First-principles data

With rVV10, we obtain for a vanadium substitutional on As (site 3 of 4) in AsS$_{2}$ (P2$_{1}$, no. 4) (substituted fraction x = 1/8) a total spin moment m$_{s}$ of the cell of 2 μ_B and a largest local magnetic moment (spin contribution) of 1.637 μ_B.
With r2SCAN, we obtain for V substituting for Nb in Mg4NbRh5 (P4/mmm) (1 in 4) a density of states within about 0.4 eV of the Fermi energy of 0.516 states/eV per atom, a spin polarization P close to the Fermi level of 9.28 %, a total spin moment m$_{s}$ of the cell of 2.083 μ_B and a largest local magnetic moment (spin contribution) of 1.764 μ_B.